transition-state theory on HSE06-D3(BJ)//r2SCAN+rVV10 run on non-crystalline SiO2 with 4.1 surface OH groups per square nanometer, (cyclopentadienyl)tris(dimethylamido)hafnium adsorbed on a full inhibitor layer of butylphosphonic acid (bound by BuPO3H2 + OH* → PC4H10O3* + H2O; 3.4 per nm²), less one molecule per cell,, 1.45 nm² cell, gas at 10 Pa (remark: not checked against measurements; one patch of a glass that a learned potential made; the slab has a lower form; with estimated vibrations) finished: common logarithm of the fraction of sites occupied by the intact molecule at equilibrium at 250 °C, disregarding reactions = -5.6
transition-state theory on optB88-vdW//r2SCAN+rVV10 run on a-Si3N4 surface bearing 4.3 NH2 groups and 4.3 NH groups per nm², H2 adsorbed on a full inhibitor layer of benzotriazole (bound by benzotriazole + NH2* → C6H4N3* + NH3; 3.4 per nm²), 1.16 nm² cell, gas at 10 Pa (remark: r2SCAN+rVV10 missed its lab check on layers' densities and losses; one patch of a glass that a learned potential made; the slab has a lower form) finished: common logarithm of the fraction of sites occupied by the intact molecule at equilibrium at 250 °C, disregarding reactions = -6.7
transition-state theory on rev-vdW-DF2//r2SCAN+rVV10 run on bare W(110) slab, HfCl4 adsorbed on a full inhibitor layer of butanal (bound by butanal → C4H7O* + ½ H2; 4.0 per nm²), less one molecule per cell,, 1.48 nm² cell, gas at 10 Pa (remark: not checked against measurements; with estimated vibrations) finished: common logarithm of the fraction of sites occupied by the intact molecule at equilibrium at 250 °C, disregarding reactions = 0.0